Crystal	Space group	Functional	Result
Ir4Si5	P21/m, no. 11	r2SCAN meta-GGA	shear modulus 107 GPa; Young's modulus E 276 GPa; Poisson's ratio (μ) 0.29; crystal density 11.6 g/cm^3; incompressibility K 218 GPa; universal elastic anisotropy index 0.22
YV6Sn4Ge2	P6/mmm, no. 191	r2SCAN meta-GGA	reflectivity (450 nm) 46 %; reflectivity (550 nm) 50 %; reflectivity (633 nm) 50 %; reflectivity (650 nm) 51 %